## In2Ga3AlSb6 (P3m1), Ge substituting for Sb (site 6 of 6), 1 in 18
DFT (LDA) results
remark: doubtful: it includes the strain energy of another functional's geometry
ΔE_sub: 0.62 eV

## rhombohedral InBP2 (R3m, No. 160), Te dopant on a P site (Te(P)) (4-fold site), site fraction 1/14
DFT (LDA) results
remark: doubtful: it includes the strain energy of another functional's geometry
ΔE_sub: 1.85 eV

## trigonal Ti2InN3 (P-3m1, No. 164), (10-10) surface plane, 5.3 Å thick layer
MACE-MPA-0 (machine-learned potential) results
surface energy: 1.26 J/m2

## orthorhombic TiGeO4 (Cmmm, No. 65), neutral O-site vacancy (V(O)) (next to 1 Ge and 2 Ti), supercell size: 24 atoms
PBE0 results
computed maximum bandgap in the neighbourhood of the Fermi energy: 3.115 eV
computed ε(lowest unoccupied) − ε(highest occupied): 3.115 eV

## MnPtAs (F-43m), (110) surface, 8.4 Å film
DFT (PBEsol) results
work function Φ: 4.61 eV

## cubic Y4Pt4SnGe3 (P-43m, No. 215)
DFT (PBEsol) results
volume: 22.1 A^3/atom

## HfZrTi2N2 (Cmmm), (100) surface, 7.0 Å film
DFT (PBEsol) results
nearest-neighbor distance averaged over all atoms: 2.099 angstrom
vertical distance between the film's topmost and bottommost nuclei: 5.972 angstrom
minimum interatomic distance: 1.986 angstrom

## orthorhombic cadmium stannate, (010) surface plane, 10.0 Å thick layer
DFT (PBEsol) results
electron affinity χ: 5.30 eV